First-principles data

Calculations on PtCuAg4 in C2/m with DFT-PBEsol yield a formation energy from the elements of 0.04 eV atom⁻¹.
Calculations on a (100)-oriented surface of ordered Cd0.6Zn0.4S0.6Se0.4 in Imm2 (6.0 Å film) with r2SCAN+rVV10 yield an ionization energy of 5.77 eV.
Calculations on a (010)-oriented surface of ordered Cd0.8Zn0.2Se0.4Te0.6 in Imm2 (8.8 Å film) with DFT-r2SCAN yield an electron affinity χ of 3.90 eV.
With DFT-r2SCAN, we obtain for an In atom occupying a Mg lattice site in lithium niobate-type magnesium titanate (1 in 8) a total magnetization of the cell of 1 μ_B and a highest spin moment of any atom of 0.141 μ_B.
Calculations on a neutral Al-on-Ga antisite in ordered PdGa0.25Al0.75 in R3 (32-atom cell, from the pure elements) with DFT-r2SCAN yield a formation energy E_f of -0.56 eV.
Calculations on a (11-20)-oriented surface of Mn4GaC2As in P-6m2 (5.8 Å film) with DFT-HSE06 (remark: doubtful) yield a workfunction of 4.35 eV.
With mBJ, we obtain for V substituting for W in Ba2ZnWO6 in Fm-3m (1 in 4) (remark: doubtful) a total magnetization of the cell of 1 μ_B.
With DFT-HSE06, we obtain for a vanadium atom occupying a Zr lattice site in ZrPdAg in P4/nmm (1 in 8) a D(E) averaged from about 0.4 eV below to about 0.4 eV above E_F of 0.391 states/eV per atom.
Calculations on a (001)-oriented surface of VW in P4/nmm (12.2 Å film) with DFT-PBEsol yield an E_surf of 4.16 J m-2.
Calculations on As substituting for S in Mg2Zn2STe3 in Pm (1 in 4) with DFT-HSE06 yield a substitution energy of 2.85 eV.
With DFT-r2SCAN, we obtain for a (001)-oriented surface of Y2Ge3 in Immm (12.5 Å film) an E_surf of 1.83 J m-2.
With PET-OMat-S (machine-learned potential), we obtain for Ga2SiSe in I-42d (remark: without LO-TO splitting) a top zone-centre optical mode of 392 1/cm.
With GW (G0W0 from HSE06), we obtain for Cd5ZnSe5Te in P1 a computed maximum bandgap in the neighbourhood of the Fermi energy of 1.642 eV and a computed energy gap between occupied and unoccupied states of 1.642 eV.
With DFT-r2SCAN, we obtain for a neutral Mg vacancy (site 3 of 3) in Mg5RhCu4 in P4/mmm (40-atom cell) a mean outward relaxation of the nearest neighbours around the defect of -0.140 angstrom and a largest atomic shift in the host crystal of 0.410 angstrom.
With DFT-r2SCAN, we obtain for a neutral vacant Ge site in nickel digermanide (NiGe2) in Fm-3m (24-atom cell) a D(E) averaged from about 0.4 eV below to about 0.4 eV above E_F of 0.365 states/eV per atom.
With MS-PBEl, we obtain for the (10-10) surface of Mg6PtAg2 in P-3m1 (12.2 Å film) a workfunction of 3.68 eV.
With DFT-HSE06, we obtain for a Cd atom occupying an Al lattice site in AuAl in P-31m (1 in 18) (remark: doubtful: it includes the strain energy of another functional's geometry) a substitution energy of 0.93 eV.
Calculations on TaW3N4 in C2 with DFT-PBEsol yield an average volume per atom of 10.2 Å^3/atom.
With DFT-r2SCAN, we obtain for La2CuIn7 in P4mm a D(E) averaged from about 0.4 eV below to about 0.4 eV above E_F of 0.383 states/eV per atom.
With r2SCAN+SOC, we obtain for a neutral vacant Ta site in Ti5TaIn4 in P4/mmm (40-atom cell) a D(E) averaged from about 0.4 eV below to about 0.4 eV above E_F of 0.863 states/eV per atom.
Calculations on the (100) surface of BaInP in Pnma (3.8 Å film) with DFT-r2SCAN yield a computed VBM–CBM gap of 0.55 eV.
With optB88-vdW, we obtain for a (110)-oriented surface of Ir3Zn7 in C2/m (14.7 Å film) a D(E) averaged from about 0.2 eV below to about 0.2 eV above E_F of 0.326 states/eV per atom.
Calculations on a Cs atom occupying a Ba lattice site in Ba2AuAg3Sn4 in C222 (1 in 6) with DFT-PBEsol yield a D(E) averaged from about 0.4 eV below to about 0.4 eV above E_F of 0.484 states/eV per atom.
Calculations on a neutral S vacancy (site 6 of 6) in Ag9BS6 in P1 (32-atom cell, from the pure elements) with DFT-PBEsol yield a formation energy E_f of 0.89 eV.